First-principles data

| Compound | Symmetry | System | Functional | Remark | Result |
|---|---|---|---|---|---|
| α-cristobalite SiO2(101) with 4.9 Q³ silanols/nm² | - | Al atom (bonded to 4 Cl) of intact adsorbed Al2Cl6, surface coverage 0.61 nm⁻² | PBEsol ΔSCF on r2SCAN+rVV10 geometries | not checked against measurements; partly dissociated, with a bond stretched by over 18%; at best metastable, as a reacted form is lower | ΔEB(Al 2p3/2) relative to Al bound to 4 Cl in Al2Cl6(g) -1.38 eV |
| Ru | P6_3/mmc, no. 194 | Au solute atom at the (0001) surface, close-packed A step with fourfold microfacet, stepped (01-19) without reconstruction (A and B steps alternate, average terrace width 10.5 Å), substitutional Au_Ru in the topmost layer at the terrace center, 8.1 Å of step per Au | GGA-PBEsol | - | perpendicular distance d⊥ above the bulk-terminated terrace 0.23 angstrom; minimum Au-Ru distance 2.76 angstrom |
| gaseous BiCl2(NHtBu) | - | - | PBE0-D3(BJ) | - | shortest center-to-ligand Bi-Cl distance 2.439 angstrom; longest Bi–Cl distance from central atom to ligand 2.480 angstrom; r(Bi-N) between the central atom and the ligand 2.090 angstrom; IAO net atomic charge on the central bismuth atom 1.14 e; atoms-in-molecules (AIM) charge of the central Bi atom 1.54 e |
| PhSH adsorbed on bare Cu2O(111) | - | associative (non-dissociative) adsorption at 0.81 nm⁻² | r2SCAN+rVV10 | - | shortest bond length between an S atom of the adsorbate and an Cu atom of the surface 2.17 angstrom; maximum change in S–C bond length upon adsorption 0.027 angstrom; maximum change in S–H bond length upon adsorption 0.010 angstrom |
| a-HfO2 with an OH site density of 6.7 sites/nm² | - | MoOF4 adsorbed, cell footprint 1.19 nm² | rev-vdW-DF2//r2SCAN+rVV10 | not checked against measurements; includes a rearrangement of the surface; one patch of a glass that a learned potential made; the adsorbed molecule has a nearly broken bond | non-dissociative adsorption energy (negative if bound) -2.08 eV |
| O adatom layer on the (111) face of copper | - | 0.9 nm² of surface per periodic cell | optB88-vdW//rev-vdW-DF2 | the surface itself rearranges; at best metastable in rev-vdW-DF2; may be far too high, as forms that rebuild the surface were set aside | average formation energy per adsorbate at a coverage of 10.0 nm⁻², relative to gas-phase O2 -1.44 eV; average formation energy per adsorbate at a coverage of 13.3 nm⁻², relative to gas-phase O2 -0.59 eV |
| amorphous HfO2 on amorphous In3GaZn2O8 | - | model's 12 O atoms bonded to three In and one Zn in the amorphous In3GaZn2O8 in a stack | PBEsol on HSE06 geometries | atoms' shifts narrowly missed their lab check; one small model of the interface | avg. initial-state O 1s CLS vs. mean BE in the a-In3GaZn2O8 interior 0.11 eV; minimum initial-state O 1s core-level shift relative to the mean line inside the amorphous In3GaZn2O8 -0.45 eV; maximum initial-state O 1s core-level shift relative to the mean line inside the amorphous In3GaZn2O8 0.45 eV |
| diamond cubic Si | Fd-3m, no. 227 | Hf interstitial defect, charge +1, spin 3/2, about Td symmetry, nucleus: Si with 4 Si at 2.34 to 2.36 Å, 4.54 Å from the atom with the most spin, mean of 12 alike | DD-PBE0 on HSE06 geometries | the isotropic part lacks core polarization | isotropic ²⁹Si hyperfine parameter A_iso -6.00 MHz; silicon-29 dipolar hyperfine coupling constant (A∥ − A_iso)/2 -0.09 MHz |
| unpassivated surface of amorphous InGaZnO4 | - | etch step *ZnCl + HCl(g) → *ZnCl-Cl + H (on 1 O) (HCl splitting its H-Cl bond; once the site has reacted with 1 HCl), at a site with one Zn that starts bonded to O at 1.96, O at 1.97, O at 2.05 and Cl at 2.30 Å, 1.16 nm² cell | r2SCAN+rVV10 | one patch of a glass that a learned potential made; the reference surface relaxed to a lower form | HOMO level of the slab before the etch step (E_vac = 0) -6.99 eV; slab conduction band minimum (CBM) including surface states, relative to vacuum, before reaction -5.25 eV; outward dipole moment of the cell at the TS relative to the unreacted surface -0.21 e Å |
| 1T-HfS2 monolayer, free-standing, with one top-side S point vacancy and one Zn atom | - | landing site for approach from below | r2SCAN+rVV10 | this method missed its lab check | Δz from the sheet mid-plane (positive upward) -4.24 angstrom |
| NO adsorbate on the Al/Co-terminated CoAl(110) facet | - | - | rev-vdW-DF2 | - | closest N(ads)–Co(surf) contact 1.82 angstrom; d(N–O) in the adsorbate 1.21 angstrom |
| Zn at the Mo(001)/TiN(001) coincidence interface | - | solute substitution for Mo at a distance of 1.8 Å from the interface plane, one solute per 0.79 nm², 8:9 surface-cell coincidence, 45° rotation, strain on TiN -0.7% and -0.7% | r2SCAN meta-GGA | not checked against measurements; an idealized interface, with no sites tried inside the TiN | E_seg relative to a substitutional site in bulk Mo (negative if bound) -1.81 eV |
| interstitial Ca in amorphous SiO2 | - | +2 charge state, Fermi level at the middle of the gap, averaged over supercells using the most stable site in each | r2SCAN meta-GGA | not checked against measurements; a learned potential made the glass | formation energy with μ_Ca = E(bulk Ca) -1.94 eV; solution energy (atomic Ca reference) -4.04 eV |
| amorphous phase of In-Ga-Zn-O with 10:1:1 cation stoichiometry | - | O atom (bonded to 4 In; 2.95 Å from the defect) at an O vacancy holding one H (charge +1; as H on metal; the missing O was bonded to 2 In, 1 Ga and 1 Zn; nearest metals In at 2.1 Å, Zn at 2.2 Å, In at 2.2 Å, Ga at 2.4 Å and In at 3.6 Å) | r2SCAN meta-GGA | such values missed their lab check; a learned potential made the glass | C_Q(¹⁷O) 1.96 MHz; electric-field-gradient (EFG) asymmetry η 0.22 |
| zinc-blende ZnS | F-43m | vacancy of Zn, in its lowest form at each charge | HSE06 hybrid DFT | not checked against measurements | relaxation volume for q = -2, EF at the VBM -7.2 Å^3; relaxation volume in charge state -2 with the Fermi level at the conduction band minimum -27.5 Å^3; dΔE_f/dε for (001) in-plane biaxial strain (positive in tension), q = -2, εF = 0 at the VBM 28 meV/%; strain derivative of the defect formation energy under uniaxial tension along [110], charge state -2, Fermi level at the VBM 14 meV/% |
| the gas-phase dissociative electron attachment e⁻ + SiH3(OPh) → SiH2(OPh)⁻ + H | - | - | ωB97M-V//ωB97X-D3(BJ) | not checked against measurements | thermochemical threshold at 0 K 2.16 eV |
| isolated neutral Cu–W diatomic system | - | lowest state found, referenced to the free atoms | scalar-relativistic PBE0 | not checked against measurements | two-body interaction energy at 0.35 Å separation 7591.4 eV; two-body interaction energy at 0.4 Å separation 5110.5 eV; two-body interaction energy at 0.45 Å separation 3565.8 eV; two-body interaction energy at 0.5 Å separation 2556.2 eV; two-body interaction energy at 0.6 Å separation 1363.4 eV; two-body interaction energy at 0.7 Å separation 737.1 eV |
| α-Al2O3(0001) slab with a fluorinated surface holding 15.3 F per nm² | - | reaction Al(dmae)* + F* + Hdmae(g) → Al(dmae)2* + HF(g) (dmae = 2-dimethylaminoethoxide) at a top Al atom (originally bonded to 3 O and 3 F), simulation cell with a 1.37 nm² cross-section parallel to the surface | r2SCAN+rVV10 | not checked against measurements; a state may be metastable | energy change on ligand uptake 0.53 eV |
| Ir | Fm-3m, no. 225 | vacancy-mediated migration of W, on the Ir sublattice, in a pair with one Ir vacancy | r2SCAN meta-GGA | this method missed its lab check on differences between solutes | activation energy of diffusion with equilibrium vacancies 4.85 eV; extrinsic diffusion activation energy (fixed vacancy concentration) 3.19 eV |
| gallium zinc oxide (amorphous, 1 Ga per 5 Zn) | - | O atom (bonded to 1 Ga and 2 Zn; 3.94 Å from the defect) at interstitial H (charge +1; as a hydroxyl; nearest metals Zn at 2.4 Å, Zn at 2.6 Å, Zn at 2.6 Å, Zn at 2.6 Å and Zn at 2.7 Å) | r2SCAN meta-GGA | not checked against measurements; a learned potential made the glass; without the cell's charged background, about 0.2 eV higher per unit of positive charge; with the core hole its sign may differ | initial-state O 1s core-level shift (CLS) from the mean O binding energy in the defect-free film -0.31 eV; initial-state oxygen 1s core-electron binding energy minus that of the same atom without the defect 0.10 eV |
| the Rh adatom on Rh/Si-terminated MnP-type RhSi(010) | - | ideal cut | PBEsol + transition-state theory with r2SCAN vibrations | the same calculation in r2SCAN missed its lab check on pure metals' adatoms | log10 of the defect diffusion coefficient along [100] in cm²/s at 300 °C -13.0; decimal logarithm of the thickness-weighted surface mass diffusivity δD in cm³/s at 100 °C, [100] direction, in the stoichiometric crystal -31.1; decimal logarithm of the thickness-weighted surface mass diffusivity δD in cm³/s at 300 °C, [100] direction, in the stoichiometric crystal -23.8; decimal logarithm of the thickness-weighted surface mass diffusivity δD in cm³/s at 400 °C, [100] direction, in the stoichiometric crystal -21.8 |
| amorphous In-Zn oxide (In:Zn = 1:5) | - | Zn atom (with a share of the trapped electrons; neighbours O at 1.96 and 1.96 Å; nearest metal Zn at 2.47 Å; 1.36 Å from the defect) at an O vacancy (charge 0; the missing O was bonded to 4 Zn; nearest metals Zn at 1.4 Å, Zn at 1.7 Å, Zn at 2.1 Å, Zn at 2.5 Å and Zn at 3.6 Å) | HSE06 ΔSCF on r2SCAN geometries | not checked against measurements; a learned potential made the glass | Zn 2p BE shift vs. mean Zn BE of the defect-free film 0.73 eV |
| amorphous phase of In-Ga-Zn-O with 3:1:2 cation stoichiometry | - | In atom (neighbours O at 2.09, 2.09, 2.10 and 2.19 Å; nearest metal In at 2.98 Å; 2.17 Å from the defect) at an O vacancy (charge +1; the missing O was bonded to 3 In and 1 Ga; nearest metals In at 2.0 Å, In at 2.2 Å, In at 2.3 Å, Ga at 2.9 Å and Zn at 3.2 Å) | LAK on r2SCAN geometries | not checked against measurements; a learned potential made the glass; the isotropic part lacks core polarization; this form is never the stable one in HSE06 | ¹¹⁵In isotropic hyperfine coupling constant 977 MHz; smallest-magnitude eigenvalue of the In-115 hyperfine matrix 913 MHz; middle eigenvalue of the In-115 hyperfine matrix (ordered by magnitude) 917 MHz; largest-magnitude eigenvalue of the In-115 hyperfine matrix 1100 MHz |
| surface reaction SiH3Cl_ads → SiH2Cl_ads + H_ads on NiSi(111), Ni/Si termination | - | - | r2SCAN+rVV10//rev-vdW-DF2 | the same calculation in rev-vdW-DF2 missed its lab check; the saddle is mainly another motion than the bond's breaking | forward activation barrier from the adsorbed reactant 0.14 eV; saddle-point energy with respect to the gaseous reactant -0.23 eV |
| isolated neutral Ni atom | - | most stable state found in spin-polarized calculations | scalar-relativistic r2SCAN | - | net number of unpaired spins 2 |
| an isolated pair of neutral O and Mn atoms | - | lowest electronic state found, head-on collision, by centre-of-mass energy | scalar-relativistic LDA | not checked against measurements | distance of closest approach r0 at E = 1000 eV 0.3712 angstrom; distance of closest approach r0 at E = 3000 eV 0.2306 angstrom |
| Lu8Te | P-62m, no. 189 | at the r2SCAN equilibrium geometry | r2SCAN + Boltzmann transport with a constant mean free path | this method missed its lab check; a component's sign depends on the scattering that is assumed; so anisotropic that a polycrystal's value can lie far from the mean | low-field Hall coefficient R0 for H ∥ a at T = 295 K -4.04 ×10⁻¹⁰ m³/C; ordinary Hall coefficient R0 in the low-field limit (T = 295 K, H ∥ c, negative for electrons) 1.51 ×10⁻¹⁰ m³/C; direction-averaged ordinary low-field Hall coefficient RH at 295 K (negative for electrons) -2.19 ×10⁻¹⁰ m³/C |
| gallium zinc oxide (amorphous, 2 Ga per 1 Zn) | - | Ga atom (bonded to 5 O; to 4 O without the defect; 3.67 Å from the defect) at an O vacancy (charge +2; the missing O was bonded to 3 Ga; nearest metals Ga at 2.2 Å, Ga at 2.2 Å, Ga at 2.8 Å, Ga at 3.3 Å and Zn at 3.4 Å) | HSE06 on r2SCAN geometries | such values missed their lab check; a learned potential made the glass; includes a lasting rearrangement of the glass; the sign means little, as η is near 1 | NQCC C_Q for Ga-71 -21.0 MHz |
| an isolated pair of neutral As and Te atoms | - | lowest electronic state found, relative to the separate atoms | scalar-relativistic r2SCAN | not checked against measurements | two-body interaction energy at 0.3 Å separation 10209.4 eV; two-body interaction energy at 0.35 Å separation 6916.6 eV; two-body interaction energy at 0.45 Å separation 3430.6 eV; two-body interaction energy at 0.5 Å separation 2475.2 eV; two-body interaction energy at 0.6 Å separation 1396.1 eV; two-body interaction energy at 0.7 Å separation 838.3 eV |
| clean Ge(001)-(2×1) | - | reaction Ge2H6(g) → Ge2H5* + H* (dissociative adsorption) at the two atoms of one dimer (bare Ge and bare Ge), cell cross-section 2.56 nm² parallel to the surface | transition-state theory on HSE06-D3(BJ)//r2SCAN+rVV10 | r2SCAN+rVV10 missed its lab check on barriers | log10(rate/s⁻¹) per free site from the gas at 1 Torr, 300 °C 2.1; log10(rate/s⁻¹) per free site from the gas at 1 Torr, 400 °C 2.0; log10(rate/s⁻¹) per free site from the gas at 1 Torr, 500 °C 1.9; log10 of the surface reaction rate constant in s⁻¹, starting from the adsorbed state, at 300 °C 6.6; log10 of the surface reaction rate constant in s⁻¹, starting from the adsorbed state, at 400 °C 7.4; log10 of the surface reaction rate constant in s⁻¹, starting from the adsorbed state, at 500 °C 8.0 |
| wurtzite ZnO with Na on 4.17% of the cation sites and B on 4.17% of the cation sites | - | stress-free, one quasi-random Zn44Na2B2O48 cell | r2SCAN+rVV10 | - | mean Z*⊥(Zn), perpendicular to c 2.07 e; average Born effective charge of Zn along the c axis 2.12 e; mean Z*⊥(Na), perpendicular to c 1.01 e; average Born effective charge of Na along the c axis 1.06 e; mean Z*⊥(B), perpendicular to c 2.67 e; average Born effective charge of B along the c axis 2.57 e |
| the reaction CH2CHCH(CH2)O* → CH2CH(O)CHCH* + H* on Mo(110) | - | - | RPBE//rev-vdW-DF2 | - | forward activation barrier from the adsorbed reactant 0.43 eV |